crystal & case & method & kinetic energy of the F along the normal (at 46.32 fs) [eV] & kinetic energy of the F along the normal (at 53.54 fs) [eV] \\
\hline
hydroxylated α-Al2O3(0001), with 15.3 bridging OH per nm², then modified (added HF: 0.7 per nm²) & recoil ejection of F from the surface, kick along the outward normal to the F atom, which has 2 F-Al bonds to the surface and lies 3.22 Å below the highest atom, 1.37 nm² cell at 0 K, one trajectory after a recoil of 9.583 eV & r2SCAN molecular dynamics & 3.91 & 3.66 \\